DFT-HSE06 run on La₅YIn₂N₂ (I4/mmm) (remark: without LO-TO splitting) finished: ω_max(Γ) = 373 cm-1
PET-OMat-S (machine-learned potential) run on Sc₂NS (P6₃/mmc) finished: polycrystalline shear modulus in the Voigt-Reuss-Hill approximation = 93.10 GPa, Hill-averaged Young's modulus = 226.9 GPa, elastic modulus C11 = 247.7 GPa, elastic modulus C12 = 74.24 GPa, elastic modulus C13 = 76.22 GPa, elastic modulus C33 = 261.9 GPa
GFN1-xTB (tight binding) run on GeSiC2 (P-6m2), -0.5% uniaxial strain along [11-20] finished: mean atomic volume = 18.2 Å³ per atom
DFT (LDA) run on Ge2SnS4 (C2/m) (remark: doubtful: it includes the strain energy of another functional's geometry) finished: formation energy = -0.39 eV/atom
DFT (LDA) run on CeSeH (P6₃/mmc) finished: formation energy = -1.41 eV/atom
DFT-PBEsol run on RbBaBi (P6₃/mmc) finished: bulk modulus B = 22 GPa
r2SCAN+SOC run on Cd4SSe2Te (R3m) (remark: doubtful: it includes the strain energy of another functional's geometry) finished: formation energy = -0.59 eV/atom
PET-OMat-S (machine-learned potential) run on HfMnRuRh (F4̄3m) finished: polycrystalline shear modulus in the Voigt-Reuss-Hill approximation = 75.83 GPa, Hill-averaged Young's modulus = 198.4 GPa, elastic modulus C11 = 246.1 GPa, elastic modulus C12 = 135.9 GPa, elastic modulus C44 = 93.88 GPa, polycrystalline Poisson's ratio ν (Hill average) = 0.308
DFT-HSE06 run on MAX-phase Zr₂InN, ε_biax = +1.5% in the (0001) plane (remark: without LO-TO splitting) finished: ω_max(Γ) = 507 cm-1
DFT (LDA) run on CaSnTe₂ (P4/mmm), ε_biax = -1.5% in the (001) plane finished: mean atomic volume = 29.4 Å³ per atom
r2SCAN+rVV10 run on ScZrNi₄Ga₂ (P6̄m2) finished: DOS within ~0.2 eV of EF = 0.674 states/eV per atom
MS-PBEl run on Sr₂Au₂NiO₂Se₂ (I4/mmm) (remark: doubtful) finished: max. atomic spin moment ms = 1.261 μ_B
optB88-vdW run on LaZnGa (P4/nmm) finished: theoretical E_gap = 0.00 eV
DFT-PBEsol run on NbIrNiZn (I4̄m2) finished: DOS within ~0.2 eV of EF = 0.601 states/eV per atom, mean Fermi speed = 1.847 10⁵ m/s, polycrystalline shear modulus in the Voigt-Reuss-Hill approximation = 69.40 GPa, Hill-averaged Young's modulus = 189.3 GPa, elastic modulus C11 = 258.3 GPa, elastic modulus C12 = 220.9 GPa
rVV10 run on Zr₂SSeTe₂ (P3m1) finished: DOS within ~0.2 eV of EF = 0.239 states/eV per atom, polycrystalline shear modulus in the Voigt-Reuss-Hill approximation = 18.87 GPa, Hill-averaged Young's modulus = 47.18 GPa, elastic modulus C11 = 83.23 GPa, elastic modulus C12 = 19.75 GPa, elastic modulus C13 = 13.25 GPa
DFT-r2SCAN run on Hf₂N₂Se (Immm) (remark: doubtful) finished: electron band mass = 0.45 mₑ